| Compound | Space group | Method | Remark | Net magnetic moment [μB per atom] |
|---|---|---|---|---|
| CuGa3As2Te2 | Fmm2 | HSE06+D3 | - | 0.00 |
| Ca₂Rh₃Ga₅ | Ibam | r²SCAN | - | 0.00 |
| CaLa3AlS7 | P63 | HSE | - | 0.00 |
| ScTaC | P3m1 | r2SCAN+rVV10 | - | 0.13 |
| PdAu | R-3m | r²SCAN | - | 0.00 |
| chalcopyrite CdSiP₂ | - | r²SCAN | - | 0.00 |
| K3TeCl | Pnma | r2SCAN+rVV10 | - | 0.00 |
| CoPt8 | I4/mmm | r²SCAN | - | 0.51 |
| In2SbSe | P4/mmm | GGA-PBEsol | - | 0.00 |
| ZrZnAl₂ | P4/mmm | r²SCAN | - | 0.00 |
| orthorhombic SrBi₂Nb₂O₉ | - | HSE | - | 0.00 |
| CaIrZn3 | Cmcm | r²SCAN | - | 0.00 |
| GaAl₃As₄ | I-43m | r²SCAN | - | 0.00 |
| Sc₂Ge₃O₉ | P6₃/mcm | r²SCAN | - | 0.00 |
| Ga₈BiAs₇ | F-43m | r²SCAN | - | 0.00 |
| Ga₃SiCN₃ | Pmn2₁ | r2SCAN+rVV10 | - | 0.00 |
| Ca₂Sn₃O₈ | C2/m | r²SCAN | - | 0.00 |
| Pd₁₆N | Im-3m | r²SCAN | the magnetic order is undecided | 0.16 |
| CuTi₂O₅ | C2/c | HSE | - | 0.00 |
| Zr₅In₃ | P6₃/mcm | r²SCAN | - | 0.00 |
| Ga₄SnBi₂Te | I-42m | HSE06+D3 | - | 0.00 |
| Ti₂Pd₂Pt | Cmcm | r2SCAN+rVV10 | - | 0.00 |
| Zr₂Ni₆Si | C2/m | r²SCAN | - | 0.00 |
| CsHgBr₂Cl | P4/mmm | r2SCAN+rVV10 | - | 0.00 |
| chalcopyrite MgGeAs₂ | - | r2SCANh | - | 0.00 |
| TaMoN | P4/nmm | revTPSS | - | 0.00 |
| RuTa₁₁N₁₂ | R32 | r²SCAN | the magnetic order is undecided | 0.00 |
| Mg₂TeSe | I-42d | HSE06+D3 | - | 0.00 |
| Cs₂Th₃Te₆ | C2/m | r2SCAN+rVV10 | - | 0.00 |
| MnHf₁₄ZrO₃₂ | P1 | r²SCAN | the magnetic order is undecided | 0.06 |
| Hf₂Ti₃C₄ | C2/m | r²SCAN | - | 0.00 |
| MgBe₁₅Sn₁₆P₃₂ | P-4 | r²SCAN | - | 0.00 |